Calculated properties

Compound; System; Method; Remark; Result
clean molybdenum (110) surface; "reaction AlMe3 → C3H8Al* + H* (by C-H scission; AlMe3 = trimethylaluminium), 1.12 nm² supercell, gas pressure 10 Pa"; transition-state theory on optB88-vdW//r2SCAN+rVV10; "r2SCAN+rVV10 missed its lab check on sticking probabilities; a lower path may exist; a lower, reacted state exists; with estimated vibrations"; "log10 of the site-normalized net reaction rate in s⁻¹ at 150 °C, with competing channels neglected 4.5; log10 of the site-normalized net reaction rate in s⁻¹ at 250 °C, with competing channels neglected 4.4; log10 of the site-normalized net reaction rate in s⁻¹ at 350 °C, with competing channels neglected 4.4; log10 of the site-normalized net reaction rate in s⁻¹ at 450 °C, with competing channels neglected 4.4"
amorphous SiO2 with 4.1 OH per nm²; "reaction O-H* + MoO2Cl2 → O-MoO2Cl* + HCl at a full inhibitor layer of pivalic acid (bound by tBuCOOH + OH* → C5H9O2* + H2O; 2.8 per nm²), 1.45 nm² cell, gas at 10 Pa"; transition-state theory on rev-vdW-DF2//r2SCAN+rVV10; "not checked against measurements; one patch of a glass that a learned potential made; the slab has a lower form; with estimated vibrations"; "log10 of the site-normalized net reaction rate in s⁻¹ at 250 °C, with competing channels neglected -2.8; log10 of the site-normalized net reaction rate in s⁻¹ at 400 °C, with competing channels neglected -2.4; log10 of the site-normalized net reaction rate in s⁻¹ at 550 °C, with competing channels neglected -2.0"
amorphous HfO₂ with 6.7 OH/nm²; "reaction O-H* + Hf(MeCp)2Me(OMe) → O-Hf(MeCp)2Me* + MeOH (Hf(MeCp)2Me(OMe) = methoxo(methyl)bis(methylcyclopentadienyl)hafnium) at a full inhibitor layer of butanethiol (bound by BuSH + OH* → C4H9S* + H2O; 3.3 per nm²), less one molecule per cell,, 1.19 nm² supercell, gas pressure 10 Pa"; transition-state theory on optB88-vdW//r2SCAN+rVV10; "not checked against measurements; one patch of a glass that a learned potential made; with estimated vibrations"; "log10 of the site-normalized net reaction rate in s⁻¹ at 150 °C, with competing channels neglected 2.4; log10 of the site-normalized net reaction rate in s⁻¹ at 250 °C, with competing channels neglected 1.8; log10 of the site-normalized net reaction rate in s⁻¹ at 350 °C, with competing channels neglected 1.0"
amorphous Al₂O₃ with 7.2 OH/nm²; reaction O-H* + SiHCl3 → O-SiHCl2* + HCl, 1.11 nm² supercell, gas pressure 10 Pa; transition-state theory on ωB97M-V//r2SCAN+rVV10; "r2SCAN+rVV10 missed its lab check on sticking probabilities; includes a surface proton's move; one patch of a glass that a learned potential made; other bonds change too; the slab has a lower form"; "log10 of the site-normalized net reaction rate in s⁻¹ at 150 °C, with competing channels neglected 4.3; log10 of the site-normalized net reaction rate in s⁻¹ at 250 °C, with competing channels neglected 4.3; log10 of the site-normalized net reaction rate in s⁻¹ at 350 °C, with competing channels neglected 4.3; log10 of the site-normalized net reaction rate in s⁻¹ at 450 °C, with competing channels neglected 4.2"
bare W(110); "reaction [C2H3O2]* + Hf(OtBu)4 → OtBu* + [C2H3O2]Hf(OtBu)3* (Hf(OtBu)4 = tetrakis(tert-butoxo)hafnium) at a full inhibitor layer of acetic acid (bound by AcOH → C2H3O2* + ½ H2; 7.4 per nm²), 1.48 nm² cell, gas at 10 Pa"; transition-state theory on r2SCAN+rVV10; "not checked against measurements; a surface atom is drawn up, over an unknown barrier; from a constrained structure, not a true saddle; the final products' energy is unknown; with estimated vibrations"; "log10 of the site-normalized net reaction rate in s⁻¹ at 150 °C, with competing channels neglected -97.3; log10 of the site-normalized net reaction rate in s⁻¹ at 250 °C, with competing channels neglected -80.1; log10 of the site-normalized net reaction rate in s⁻¹ at 350 °C, with competing channels neglected -68.4"
clean (100) surface of TiN; "reaction [C6H6N]* + Ru(dmbd)(CO)3 → [C6H6N]Ru(dmbd)(CO)2* + CO (Ru(dmbd)(CO)3 = tricarbonyl(2,3-dimethylbutadiene)ruthenium) at a full inhibitor layer of aniline (bound by aniline → C6H6N* + ½ H2; 4.5 per nm²), less one molecule per cell,, 1.78 nm² supercell, gas pressure 10 Pa"; transition-state theory on optB88-vdW//r2SCAN+rVV10; "not checked against measurements; an unconfirmed saddle; with estimated vibrations"; "log10 of the site-normalized net reaction rate in s⁻¹ at 150 °C, with competing channels neglected -21.3; log10 of the site-normalized net reaction rate in s⁻¹ at 250 °C, with competing channels neglected -17.8; log10 of the site-normalized net reaction rate in s⁻¹ at 350 °C, with competing channels neglected -15.3"
β-Si₃N₄(0001) with 6.0 OH/nm² and 6.0 NH/nm²; reaction O-H* + Ru(PhEt)(Et-chd) → O-Ru(Et-chd)(PhEt·H)* (Ru(PhEt)(Et-chd) = (1-ethyl-1,4-cyclohexadiene)(ethylbenzene)ruthenium), 1.50 nm² supercell, gas pressure 10 Pa; transition-state theory on rev-vdW-DF2//r2SCAN+rVV10; "this method missed its lab check on sticking probabilities; a lower path may exist; the product can fall back, so it assumes a further step that takes 1 s; the slab has a lower form; with estimated vibrations"; "log10 of the site-normalized net reaction rate in s⁻¹ at 150 °C, with competing channels neglected -17.6; log10 of the site-normalized net reaction rate in s⁻¹ at 250 °C, with competing channels neglected -17.4; log10 of the site-normalized net reaction rate in s⁻¹ at 350 °C, with competing channels neglected -17.2; log10 of the site-normalized net reaction rate in s⁻¹ at 450 °C, with competing channels neglected -17.0"
Si(110), with one H on each top Si atom; reaction Si-H* + Si2H6 → Si-SiH3* + SiH4, 1.25 nm² cell, gas at 10 Pa; transition-state theory on r2SCAN+rVV10; this method missed its lab check on sticking probabilities; "log10 of the site-normalized net reaction rate in s⁻¹ at 150 °C, with competing channels neglected -24.8; log10 of the site-normalized net reaction rate in s⁻¹ at 250 °C, with competing channels neglected -19.9; log10 of the site-normalized net reaction rate in s⁻¹ at 350 °C, with competing channels neglected -16.6; log10 of the site-normalized net reaction rate in s⁻¹ at 450 °C, with competing channels neglected -14.1"
clean ruthenium (0001) surface; "reaction Ru(tmm)(CO)3 → C7H5O3Ru* + H* (by C-H scission; Ru(tmm)(CO)3 = tricarbonyl(trimethylenemethane)ruthenium) at a full inhibitor layer of benzaldehyde (bound by benzaldehyde → C7H5O* + ½ H2; 2.5 per nm²), less one molecule per cell,, 1.57 nm² supercell, gas pressure 10 Pa"; transition-state theory on r2SCAN+rVV10; "not checked against measurements; assumes that the H is carried off; with estimated vibrations"; "log10 of the site-normalized net reaction rate in s⁻¹ at 150 °C, with competing channels neglected 3.4; log10 of the site-normalized net reaction rate in s⁻¹ at 250 °C, with competing channels neglected 2.5; log10 of the site-normalized net reaction rate in s⁻¹ at 350 °C, with competing channels neglected 2.0"
hydroxylated monoclinic ZrO₂(-111) with 4.5 bridging OH nm⁻²; "reaction MoCl5 → MoCl4* + Cl* at a full inhibitor layer of aniline (bound by aniline + OH* → C6H6N* + H2O; 2.3 per nm²), 1.33 nm² supercell, gas pressure 10 Pa"; transition-state theory on HSE06-D3(BJ)//r2SCAN+rVV10; "not checked against measurements; an unconfirmed saddle; other bonds change too; the product can fall back, so it assumes a further step that takes 1 s; with estimated vibrations"; "log10 of the site-normalized net reaction rate in s⁻¹ at 250 °C, with competing channels neglected -4.2; log10 of the site-normalized net reaction rate in s⁻¹ at 400 °C, with competing channels neglected -3.4; log10 of the site-normalized net reaction rate in s⁻¹ at 550 °C, with competing channels neglected -2.9"
clean copper (111) surface; "reaction NMe3 → C3H8N* + H* (by C-H scission; NMe3 = trimethylamine), 0.88 nm² supercell, gas pressure 10 Pa"; transition-state theory on optB88-vdW//r2SCAN+rVV10; "r2SCAN+rVV10 missed its lab check on sticking probabilities; assumes that the H is carried off"; "log10 of the site-normalized net reaction rate in s⁻¹ at 150 °C, with competing channels neglected -1.4; log10 of the site-normalized net reaction rate in s⁻¹ at 250 °C, with competing channels neglected -0.9; log10 of the site-normalized net reaction rate in s⁻¹ at 350 °C, with competing channels neglected -0.6; log10 of the site-normalized net reaction rate in s⁻¹ at 450 °C, with competing channels neglected -0.3"
Cu₂O(100) surface bearing 5.6 bridging OH groups per nm², representing the native oxide of copper; "reaction O-H* + MoCl5 → O-MoCl4* + HCl at a full inhibitor layer of (dimethylamino)trimethylsilane (bound by SiMe3(NMe2) + H* → SiC3H9* + C2H7N; 2.8 per nm²), less one molecule per cell,, 1.43 nm² supercell, gas pressure 10 Pa"; transition-state theory on r2SCAN+rVV10; "not checked against measurements; with estimated vibrations"; "log10 of the site-normalized net reaction rate in s⁻¹ at 250 °C, with competing channels neglected 2.2; log10 of the site-normalized net reaction rate in s⁻¹ at 400 °C, with competing channels neglected 4.0; log10 of the site-normalized net reaction rate in s⁻¹ at 550 °C, with competing channels neglected 4.0"
amorphous Ta₂O₅ with 4.7 OH/nm²; reaction O-H* + Hf(NMe2)4 → O-Hf(NMe2)3* + HNMe2 (Hf(NMe2)4 = tetrakis(dimethylamido)hafnium), 1.27 nm² supercell, gas pressure 10 Pa; transition-state theory on HSE06-D3(BJ)//r2SCAN+rVV10; "r2SCAN+rVV10 missed its lab check on sticking probabilities; an upper limit; no saddle was found; one patch of a glass that a learned potential made; the slab has a lower form; with estimated vibrations"; "log10 of the site-normalized net reaction rate in s⁻¹ at 150 °C, with competing channels neglected 4.1; log10 of the site-normalized net reaction rate in s⁻¹ at 250 °C, with competing channels neglected 4.1; log10 of the site-normalized net reaction rate in s⁻¹ at 350 °C, with competing channels neglected 4.0; log10 of the site-normalized net reaction rate in s⁻¹ at 450 °C, with competing channels neglected 4.0"